Crystal	Space group	System	Method	Electron affinity [eV]
(11$\bar{2}$0)-oriented Sn$_{2}$SbBr surface	P$\bar{6}$m2	4.3 Å thick layer	r2SCAN meta-GGA	4.16